DFT results

r2SCAN with HSE06 band edges predicts that a NbRh/InGaAs$_{2}$(001) stack (remark: this method failed its lab check) has an electron barrier height of -0.04 eV and a hole barrier height of 0.56 eV.